Simulation summary

K2GdP2S7 (space group C2) / r2SCAN+rVV10 / V/N 25.9 Å3/atom